{"formula": "CdHg4S5", "sg": "I-4m2", "xc": "PET-OMat-S (machine-learned potential)", "enthalpy of formation [eV/atom]": -0.2}
{"formula": "tetragonal Fe₂ZrSi₂", "sg": "I4/mmm, tetragonal", "case": "under biaxial strain of +1.2% in the (001) plane", "xc": "MACE-MPA-0 (machine-learned potential)", "E_strain [meV per atom]": 1.370, "average in-plane stress (tensile positive) [GPa]": 1.385}
{"formula": "PbSnSSe", "sg": "R3m", "xc": "GGA-PBEsol", "bulk modulus [GPa]": 57}
{"formula": "orthorhombic HfTiSi₄", "sg": "Amm2, orthorhombic", "case": "under biaxial strain of +3% in the (001) plane", "xc": "PW91", "cell volume per atom [Å^3/atom]": 16}
{"formula": "RuCo5", "sg": "Amm2", "case": "+3% biaxial strain in the (100) plane, other dimensions held", "xc": "SevenNet-l3i5 (machine-learned potential)", "E_strain [meV per atom]": 26.52, "average in-plane stress (tensile positive) [GPa]": 11.45}
{"formula": "monoclinic Cd₂Cr₂MnO₈", "sg": "Cm, monoclinic", "xc": "PBE+U", "enthalpy of formation [eV/atom]": -1.7}
{"formula": "Cd5Se4Te", "sg": "C2/m", "xc": "GGA-PBEsol", "Cd-site bond length averaged over the 6 nearest neighbours [Å]": 2.852}
{"formula": "monoclinic CdHgTe₂", "sg": "Cm, monoclinic", "xc": "r²SCAN", "θ_D from the mean sound velocity [K]": 146.5}
{"formula": "Ge2N2O", "sg": "Cmc21", "case": "+2.4% uniaxial strain along [001]", "xc": "HSE06@PBE", "theoretical energy band gap [eV]": 3.8}
{"formula": "orthorhombic AgAlSeS", "sg": "I2₁2₁2₁, orthorhombic", "xc": "PBEsol+D3", "electron effective mass m* [m₀]": 0.17}
{"formula": "hexagonal InGaSSe", "sg": "P6̄m2, hexagonal", "case": "[11̄00] axis strained uniaxially by -1%", "xc": "HSE06@PBE", "theoretical minimum direct band gap [eV]": 1.382}
{"formula": "tetragonal ZrTiSe₄", "sg": "I4̄m2, tetragonal", "xc": "HSE03", "theoretical energy band gap [eV]": 0.0}